BiSbSeTe2, sheet, two layers, parallel, Te over Se | PBEsol+D3 (remark: doubtful) | IP: 5.01 eV
ordered In0.5Ga0.5O, 2D sheet, bilayer, 0° twist, O atop O | PBE+D3(BJ) (remark: doubtful) | IP: 7.36 eV
Bi2Se3, 2D sheet, bilayer, 0° twist, Se atop Se | DFT (LDA) | IP: 5.72 eV
WSeTe, 2D sheet | DFT (LDA) (remark: doubtful) | IP: 5.27 eV
Bi2SSe2, 2D sheet, two monolayers stacked with a 180° twist, selenium above bismuth | r²SCAN+rVV10 | IP: 5.86 eV
SnS2, 2D sheet, 180°-twisted bilayer, S-on-S stacking | HSEsol | IP: 7.37 eV
MoTe2, sheet, two layers, turned 180°, Te over a hollow | r²SCAN+rVV10 | IP: 5.00 eV
Al2SeS, sheet, two layers, parallel, Se over S | PBE+D3(BJ) (remark: doubtful) | IP: 5.90 eV
GaS, sheet, two layers, parallel, S over a hollow | PBE+D3(BJ) | IP: 5.98 eV
BiSbSTe2, 2D sheet, two monolayers stacked with a 180° twist, tellurium above sulfur | PBE+D3 (remark: doubtful) | IP: 4.90 eV
Bi2Te3, 2D sheet, untwisted bilayer, Te over a subsurface Te site of the other layer | DFT-HSE06 | IP: 5.20 eV
GaSe, 2D sheet, 180°-twisted bilayer, Se-on-Se stacking | DFT (LDA) | IP: 5.81 eV